DFT results

r²SCAN+U predicts that Rb2NaVOF5 (I4mm, tetragonal) has a site-projected magnetic moment of V of 0.75 Bohr magnetons and a site-projected magnetic moment of O of -0.11 Bohr magnetons.